vdW-DF-cx run on CaPb2Zr3O9 (P4mm) finished: theoretical Eg^dir = 3.124 eV